Task: estimate the r²SCAN result for C3H5LiO2 in P21/c.
Answer: r²SCAN energy gap without spin-orbit interaction 5.70 eV

Task: estimate the r²SCAN+U result for CaLaCrMoO6 in Pc, No. 7.
Answer: elastic constant C44 89.0 GPa, elastic constant C55 73.4 GPa, elastic constant C66 104 GPa, elastic constant C15 -1.1 GPa, elastic constant C25 -0.8 GPa and elastic constant C35 5.2 GPa

Task: estimate the r²SCAN result for Ba3PtIn in C2/m.
Answer: mean Bader atomic volume of barium 37.5 Å3, mean Bader atomic volume of platinum 44.2 Å3 and mean Bader atomic volume of indium 59.0 Å3

Q: What does r²SCAN+rVV10 give for InAl2Sb3 in Cc?
A: The 5p orbital population per Sb atom (occupied states) is 3.6 and the centroid of the occupied Sb 5p PDOS (E_VBM = 0) is -2.56 eV.

Q: What does r²SCAN give for Y4MgZn2Ga in R-3m, No. 166?
A: The electronic DOS at the Fermi energy is 0.80 per eV per atom.

Q: What does r²SCAN give for BaBiZnF7 in P21/c?
A: The Bi quadrupolar coupling magnitude is 98.1 MHz, the frequency of the uppermost Bi NQR line is 15.9 MHz, the Zn-site Vzz is -5.38 ×10²¹ V/m², the Zn quadrupolar asymmetry parameter ηQ is 0.59, the Zn quadrupolar coupling magnitude is 15.9 MHz and the frequency of the uppermost Zn NQR line is 4.49 MHz.

Task: estimate the r²SCAN result for CaAg2 in Imma, No. 74.
Answer: unscreened Drude plasma energy 5.25 eV, lowest bare plasma energy over all polarisations 4.75 eV, lowest volume plasmon energy Ep 8.53 eV, plasmonic quality factor −ε1/ε2 at 633 nm 0.96, opaque-surface solar absorptance α_sol 28 % and light transmittance τv of a 10 nm layer 35 %

Q: What does HSE give for Ba2AgTeO6 in I4/m, No. 87?
A: The computed minimum direct energy gap is 1.61 eV and the computed band gap including spin-orbit coupling is 1.51 eV.

Task: estimate the r²SCAN+rVV10 result for C8H11Cl2O2PPd in P-1.
Answer: shortest H–C distance 1.08 Å, closest C–C contact distance 1.39 Å, shortest C–O distance 1.45 Å, shortest P–O distance 1.59 Å, shortest Pd–P distance 2.19 Å and shortest Pd–Cl distance 2.29 Å

Q: What does GW (G0W0@r²SCAN) give for BaMg5Bi4 in P-3m1, No. 164?
A: The computed minimum direct energy gap is 0.92 eV, the VBM quasiparticle weight Z is 0.77 and the spectral weight of the quasiparticle peak at the CBM is 0.77.

Task: estimate the r²SCAN shifted to the HSE06 gap result for In2HfTeO8 in Cmmm, No. 65.
Answer: na(589 nm) 2.03, index of refraction along b at a wavelength of 589 nm 1.94 and n (E ∥ c, λ = 589 nm) 2.06

Q: What does r²SCAN+U give for Na2VO(P2O7) in P21/c, No. 14?
A: The heat of formation is -2.52 eV/atom.

Task: estimate the r²SCAN+SOC result for Sr2PdH4 in Pnma, No. 62.
Answer: spin splitting ΔEVB 0.00 meV, valence-band spin-splitting strength αv 0.00 eV Å, conduction band spin-splitting energy 0.00 meV and conduction band spin splitting parameter αc 0.00 eV Å

Task: estimate the r²SCAN+rVV10 result for CaSn2Sb2 in R-3m, No. 166.
Answer: centre of gravity of the occupied Sb 5p states with respect to the Fermi energy -3.10 eV

Task: estimate the r²SCAN result for Ta7Nb5 in Cmmm, No. 65.
Answer: Drude plasma frequency 7.31 eV, root mean square (RMS) electron velocity on the Fermi surface 5.33 ×10⁵ m/s, ρλ 5.19 ×10⁻¹⁶ Ω m², ωp,min 6.37 eV, highest plasma frequency ωp in any direction 7.87 eV and ρλ product along the best axis 4.34 ×10⁻¹⁶ Ω m²

Q: What does HSE give for CaMg5Se6 in C2/m, No. 12?
A: The computed minimum direct energy gap is 3.37 eV, the computed band gap including spin-orbit coupling is 2.89 eV and the computed SOC-corrected minimum direct gap is 3.23 eV.